Compound & Symmetry & System & Theory & Result \\
\hline
TaV5Pd4 & Cmmm & - & DFT-r2SCAN & density of states within about 0.4 eV of the Fermi level 0.905 states/eV per atom; highest zone-centre vibration of the computed cell 280.4 cm⁻¹; energy of mixing from Ta3Pd2 and V3Pd2 in the I4/mmm structure 52.22 meV/atom \\
ZnPbGeO4 & Pmc21 & - & DFT (LDA) & density of states within about 0.4 eV of the Fermi level 0.173 states/eV per atom \\
hexagonal TaPbSe2 & #187 & - & r²SCAN+SOC & density of states within about 0.4 eV of the Fermi level 0.416 states/eV per atom \\
monoclinic OsAlO4 & #14 & - & DFT-PBEsol & density of states within about 0.4 eV of the Fermi level 0.523 states/eV per atom; spin polarisation near the Fermi level -17.69 %; shear modulus (Hill average) 115.6 GPa; Young's modulus (Hill average) 300.0 GPa; largest spin moment on one atom 0.331 μB; Poisson's ratio (Hill average) 0.297 \\
monoclinic Ge4S7Te & #6 & lattice fixed to that of Hf4S7Te & DFT-r2SCAN & density of states within about 0.4 eV of the Fermi level 0.169 states/eV per atom \\
Ti3Ta6MoW2 & Immm & - & SOGGA & density of states within about 0.4 eV of the Fermi level 1.170 states/eV per atom \\
cubic Mg4Au4AlGa3 & #215 & - & DFT-PBEsol & density of states within about 0.4 eV of the Fermi level 0.376 states/eV per atom; highest zone-centre vibration of the computed cell 281.9 cm⁻¹; energy of mixing from MgAuGa and MgAuAl in the F-43m structure -1.346 meV/atom \\
V9Ti2Re & Cmmm & +2% biaxial strain in the (010) plane & DFT (LDA) & density of states within about 0.4 eV of the Fermi level 1.535 states/eV per atom \\
monoclinic Ga2NP & #8 & - & BEEF-vdW & density of states within about 0.4 eV of the Fermi level 0.079 states/eV per atom \\
monoclinic V10CoNi & #12 & - & DFT (LDA) & density of states within about 0.4 eV of the Fermi level 1.230 states/eV per atom \\
In3GaNAs3 & Cm & - & DFT-r2SCAN & density of states within about 0.4 eV of the Fermi level 0.110 states/eV per atom; highest zone-centre vibration of the computed cell 497.8 cm⁻¹ \\
TiTaGe & P4/nmm & - & AM05 & density of states within about 0.4 eV of the Fermi level 0.628 states/eV per atom \\